Calculated properties

HSE run on Ge₂N₂O (Cmc2₁), substitutional rhenium on the germanium site, 25% Re (remark: doubtful: two programs disagree under PBEsol) finished: average nearest-neighbor distance at the 4-coordinate dopant site = 1.944 Å
HSE run on BiSO₃F (110) surface (P2₁/m), 7.6 Å film finished: calculated minimum direct band gap = 4.605 eV
DD-PBE0 run on MoLiRbO₄ (Cc), substitutional zinc on the lithium site, 1 in 4 (remark: doubtful) finished: calculated widest gap in the density of states around EF = 3.642 eV
r2SCAN+rVV10 run on WNb₃S₈ (Cm), neutral boron at an interstitial site, 36-atom cell, from the pure elements (remark: doubtful: it includes the strain energy of another functional's geometry) finished: ΔEf = 0.19 eV
HSE run on Sn₃AuSb₂ (I4/mmm), substitutional magnesium on the tin site (next to 4 Au and 2 Sb), 1 in 15 finished: density of electronic states g(E) within roughly 0.4 eV on either side of the Fermi level = 0.390 states/eV per atom
HSE run on Sn₂CuPdLa (010) surface (P2₁/m), 6.7 Å film finished: vacuum work function = 3.95 eV
GGA-PBEsol run on Ga₃In₂P₄Sb (Cm), substitutional carbon on the phosphorus site (site 4 of 4), 1 in 12 finished: calculated E_gap (HOMO-LUMO) = 0.000 eV
HSE run on GaZnAu₄Sc₂ (11-20) surface (R-3m), 6.9 Å film finished: calculated energy band gap = 0.00 eV
GGA-PBEsol run on ZnCuHf₄ (P4/mcc), neutral zinc on the hafnium site, 24-atom cell finished: density of electronic states g(E) within roughly 0.4 eV on either side of the Fermi level = 1.001 states/eV per atom
GAM run on GaIn₅Se₄S₂ (P3m1), neutral sulfur vacancy (site 2 of 2), 36-atom cell, from the pure elements (remark: doubtful: it includes the strain energy of another functional's geometry) finished: ΔEf = 1.83 eV
HSE run on Y₂Sb (100) surface (P4/nmm), 6.6 Å film (remark: doubtful: it includes the strain energy of another functional's geometry) finished: E_surf = 0.99 J/m²
GGA-PBEsol run on InNi₂Mg (P4/mmm), substitutional copper on the magnesium site, 1 in 8 finished: substitutional energy = 0.63 eV